orthorhombic Zn2VN3 (Cmc2_1, #36)
functional: GGA-PBEsol
remark: without LO-TO splitting
highest optical phonon frequency at Γ: 821 cm^-1

trigonal Mg2SiO4 (P-3m1, #164), +3% isotropic strain within the (0001) plane
functional: GGA-PBEsol
strain energy Es: 12.53 meV per atom
avg. in-plane stress (+ = tension): 6.024 GPa

monoclinic ordered K0.5Rb1.5ZnSe2 (Cm, #8)
functional: MACE-MPA-0+D3(BJ) (machine-learned potential)
arithmetic mean of the Voigt and Reuss shear moduli: 7.41 GPa
polycrystalline Young's modulus (Hill): 20.14 GPa
highest phonon frequency at q = 0 for the cell used in the calculation: 214.9 cm^-1
E_mix (ref. K2ZnSe2 and Rb2ZnSe2, both Ibam): 2.202 meV per atom
polycrystalline Poisson's ratio ν (Hill average): 0.358
polycrystalline longitudinal sound velocity: 2.890 km s⁻¹

trigonal HfSn3S8 (P-3m1, #164)
functional: rVV10
volume: 23.5 Å³/atom

monoclinic In6As2PSb3 (C2/m, #12)
functional: HSE
enthalpy of formation: -0.03 eV/atom

tetragonal Hf3Co2Cu (P4/mmm, #123)
functional: LAK
remark: doubtful: it includes the strain energy of another functional's geometry
enthalpy of formation: -0.09 eV/atom

Pb5SeTe4 (R-3m)
functional: r²SCAN
remark: doubtful
reciprocal of the direction-averaged inverse hole effective mass: 0.134 m₀

zinc blende AlP (F-43m, #216), applied [110]–[001] shear of +1.5%
functional: r²SCAN
minimum optical phonon frequency ω_min at the Γ point (imaginary modes negative): 437.2 cm^-1
one-third of the trace of the high-frequency dielectric tensor: 7.327
n_avg (long-wavelength limit, mean over directions): 2.707
lab value: unstrained AlP (F-43m): refractive index 2.85 (at 630 nm); unstrained AlP (sphalerite, F-43m): electronic permittivity 7.5 (derived from refractive index measurements)

cubic FrCsAgGaCl6 (F-43m, #216)
functional: GGA-PBEsol
remark: doubtful
static εr: 10.4

TaMnIrAl (F-43m), +1.5% uniaxial strain along [111]
functional: MACE-MPA-0 (machine-learned potential)
volume: 14.3 Å³/atom

W6MoSn (Pm-3)
functional: PET-MAD-S 1.6 (machine-learned potential)
polycrystalline longitudinal sound velocity: 4.638 km s⁻¹
S-wave velocity of the polycrystalline material: 2.467 km s⁻¹
elastic-constant Debye temperature TD: 322.5 K

orthorhombic NbTaV (Imma, #74)
functional: GGA-PBEsol
density of states within about 0.4 eV of the Fermi energy: 1.172 states/eV per atom
arithmetic mean of the Voigt and Reuss shear moduli: 51.76 GPa
polycrystalline Young's modulus (Hill): 142.7 GPa
highest phonon frequency at q = 0 for the cell used in the calculation: 341.9 cm^-1
E_mix (ref. NbV2 and NbTa2, both Fd-3m): 10.29 meV per atom
polycrystalline Poisson's ratio ν (Hill average): 0.379

Ba4SeS2Te (Pmmm)
functional: LDA
remark: doubtful: it includes the strain energy of another functional's geometry
enthalpy of formation: -2.01 eV/atom

H-phase Ti2AlN, +0.5% isotropic strain within the (0001) plane
functional: r²SCAN
strain along the (0001) plane normal: -0.295 %

orthorhombic CaLiAuAl (Cmc2_1, #36)
functional: PET-OMat-S (machine-learned potential)
arithmetic mean of the Voigt and Reuss shear moduli: 18.87 GPa
polycrystalline Young's modulus (Hill): 49.64 GPa
polycrystalline Poisson's ratio ν (Hill average): 0.316
polycrystalline longitudinal sound velocity: 3.646 km s⁻¹
S-wave velocity of the polycrystalline material: 1.893 km s⁻¹
elastic-constant Debye temperature TD: 227.3 K

rhombohedral PbGeSeTe (R3m, #160)
functional: GGA-PBEsol
volume: 27.3 Å³/atom

tetragonal ordered Ta0.5Nb0.5W2Mo (P-4m2, #115)
functional: r²SCAN+D3(BJ)
enthalpy of formation: -0.10 eV/atom

monoclinic ordered TiS0.5Se1.5 (Pm, #6), [100] axis strained uniaxially by +3%
functional: r²SCAN+D3(BJ)
volume: 21.7 Å³/atom

Ca2ZnCd3Ga2Al2 (C2)
functional: r²SCAN
minimum optical phonon frequency ω_min at the Γ point (imaginary modes negative): 53.38 cm^-1

tetragonal NaMgAsO4 (I-4, #82)
functional: HSE12s
computed minimum direct band gap: 6.329 eV

orthorhombic CaPdGa2Si (Imm2, #44)
functional: GGA-PBEsol
bulk modulus K: 89 GPa

CoSnPb (Ima2)
functional: PET-OMat-S (machine-learned potential)
volume: 20.0 Å³/atom

LiBiOSe (P4/nmm), -1.5% biaxial strain in the (001) plane
functional: r²SCAN
strain along the (001) plane normal: 1.294 %

monoclinic Rb2ZrCl2Br4 (C2/m, #12), [010] axis strained uniaxially by -1%
functional: r²SCAN
minimum optical phonon frequency ω_min at the Γ point (imaginary modes negative): 12.37 cm^-1
one-third of the trace of the high-frequency dielectric tensor: 3.170
n_avg (long-wavelength limit, mean over directions): 1.780